bare α-Al2O3(0001), surface Al atom (bonded to 3 O, and to Cl of the adsorbate; 0.5 Å above the adsorbate-free surface's top heavy atom) beside reacted SiMe2Cl2 (split into C2H6ClSi (on O) and Cl (on Al)), coverage 0.73 per nm²
functional: HSE06 ΔSCF on r²SCAN+rVV10 geometries
remark: its lab check passed, but had no case like this; other products may be lower
ΔBE(Al 2p3/2) vs. the substrate peak: -0.74 eV

(0001) surface of AlN with three fluorine atoms for every four outermost aluminum atoms, surface Al atom (bonded to 3 N, and to F of the adsorbate; 1.8 Å below the adsorbate-free surface's top heavy atom) beside intact adsorbed HF, adsorbed at a surface density of 1.00 × 10¹⁴ per cm²
functional: HSE06 ΔSCF on r²SCAN+rVV10 geometries
remark: its lab check passed, but had no case like this; the slab has an unscreened polarization field; partly dissociated, with a bond stretched by over 18%; the slab's own field lowers the top's lines by roughly 0.55 eV against the substrate's; a bond of the surface opens
ΔBE(Al 2p3/2) vs. the substrate peak: 0.43 eV